Simulation summary

| compound | space group | functional | result |
|---|---|---|---|
| Ag₅Se₂S | Imm2 | r²SCAN | product of resistivity and electron mean free path along the least favourable axis 29.6 ×10⁻¹⁶ Ω m² |
| Ti3Fe8Ge | R3m | r²SCAN | product of resistivity and electron mean free path along the least favourable axis 19.0 ×10⁻¹⁶ Ω m²; transport spin polarisation 7 % |